compound & space group & method & L* & color coordinate a* & color parameter b* & chroma C* \\
\hline
tetragonal PtPdRhTa & I$\bar{4}$m2 & DFT (r2SCAN) & 77 & 0.00 & -1 & 1 \\
tetragonal Ga$_2$AuSc$_3$ & P4/mmm & DFT (r2SCAN) & 79 & 1 & 5 & 5 \\
monoclinic Sc$_4$SiSeS$_2$ & P2/m & DFT (r2SCAN) & 68 & -4 & 7 & 8 \\
orthorhombic IrNiVNb & Pmmm & DFT (r2SCAN) & 82 & 1 & 2 & 2 \\
CaMgIn2 & P4/mmm & DFT (r2SCAN) & 83 & 12 & 2 & 12 \\
rhombohedral Pt$_8$MgY$_3$ & R3m & DFT (r2SCAN) & 81 & -6 & -1 & 6 \\
PaRh3H & Pm-3m & DFT (r2SCAN) & 71 & -2 & -5 & 5 \\
orthorhombic Al$_3$Nb$_{12}$Sb & Pmmm & DFT (r2SCAN) & 80 & 1 & 2 & 3 \\